Calculated properties

We ran PBE0-D3(BJ)//ωB97X-D3(BJ) on the gas-phase dissociative ionization e⁻ + SbEt3 → SbEt2 + C2H5⁺ + 2 e⁻ (remark: not checked against measurements) and found that its Eth (thermochemical, 0 K) is 10.46 eV. When the gas-phase ion-pair formation e⁻ + EtCOOH → CH3CHC(O)OH⁺ + H⁻ + e⁻ (parent molecule: propionic acid) is calculated with PBE0-D3(BJ)//ωB97X-D3(BJ) (remark: not checked against measurements), the Eth (thermochemical, 0 K) is 11.69 eV. When the gas-phase dissociative ionization e⁻ + AlH(vinyl) → Al(vinyl) + H⁺ + 2 e⁻ is calculated with r²SCAN-D4//ωB97X-D3(BJ) (remark: not checked against measurements), the Eth (thermochemical, 0 K) is 15.80 eV. We ran ωB97M-V//ωB97X-D3(BJ) on the gas-phase dissociative ionization e⁻ + Hf(CH2tBu)Cl3 → Hf(CH2tBu)Cl2 + Cl⁺ + 2 e⁻ (remark: not checked against measurements) and found that its Eth (thermochemical, 0 K) is 18.39 eV. When the gas-phase dissociative electron attachment e⁻ + TeH(iPr) → Te(iPr)⁻ + H is calculated with B2GP-PLYP-D3(BJ)//ωB97X-D3(BJ) (remark: not checked against measurements), the Eth (thermochemical, 0 K) is 0.92 eV. When the gas-phase dissociative electron attachment e⁻ + SnMeCl2 → SnMeCl⁻ + Cl is calculated with PBE0-D3(BJ)//ωB97X-D3(BJ) (remark: not checked against measurements), the Eth (thermochemical, 0 K) is 1.38 eV. When the gas-phase dissociative electron attachment e⁻ + 1,3-C4F6 → C2F3⁻ + C2F3 (parent molecule: hexafluoro-1,3-butadiene) is calculated with r²SCAN-D4//ωB97X-D3(BJ) (remark: not checked against measurements), the Eth (thermochemical, 0 K) is 3.05 eV. When the gas-phase DEA channel GaBr₃(py) + e⁻ → GaBr₃⁻ + py (py: pyridine) is calculated with PBE0-D3(BJ)//ωB97X-D3(BJ) (remark: not checked against measurements), the Eth (thermochemical, 0 K) is -0.65 eV. We ran r²SCAN-D4//ωB97X-D3(BJ) on the gas-phase dissociative ionization e⁻ + SbMe → Sb + CH3⁺ + 2 e⁻ (remark: not checked against measurements) and found that its Eth (thermochemical, 0 K) is 12.14 eV. We ran PBE0-D3(BJ)//ωB97X-D3(BJ) on the gas-phase dissociative electron attachment e⁻ + SiMe3(NEtMe) → SiMe2(NEtMe)⁻ + CH3 (remark: not checked against measurements) and found that its Eth (thermochemical, 0 K) is 2.98 eV. We ran ωB97M-V//ωB97X-D3(BJ) on the gas-phase ion-pair formation e⁻ + SiF3(NEt2) → SiF3⁻ + NEt2⁺ (rearranged) + e⁻ (remark: not checked against measurements) and found that its Eth (thermochemical, 0 K) is 7.11 eV. When the gas-phase dissociative electron attachment e⁻ + Mn(OH)2 → Mn(OH) + OH⁻ is calculated with B2GP-PLYP-D3(BJ)//ωB97X-D3(BJ) (remark: not checked against measurements), the Eth (thermochemical, 0 K) is 2.62 eV. We ran ωB97M-V//ωB97X-D3(BJ) on the gas-phase electron–BH₂(OH₂) collision process yielding the BH(OH₂)⁺ fragment ion, a neutral H atom and 2 free electrons (remark: not checked against measurements; the neutral has a lower form) and found that its Eth (thermochemical, 0 K) is 10.39 eV. When the gas-phase electron–RhF₆ collision process yielding the RhF₅⁺ fragment ion, a neutral F atom and 2 free electrons is calculated with r²SCAN-D4//ωB97X-D3(BJ) (remark: not checked against measurements), the Eth (thermochemical, 0 K) is 14.74 eV. We ran r²SCAN-D4//ωB97X-D3(BJ) on the formation of the C₂H₄⁺/Pt(CO)₃⁻ ion pair in electron collisions with free Pt(C₂H₄)(CO)₃ molecules (remark: not checked against measurements) and found that its Eth (thermochemical, 0 K) is 8.98 eV. When the H-loss channel forming HfH₂⁻ in DEA to gaseous HfH₃ is calculated with r²SCAN-D4//ωB97X-D3(BJ) (remark: not checked against measurements), the Eth (thermochemical, 0 K) is 2.57 eV.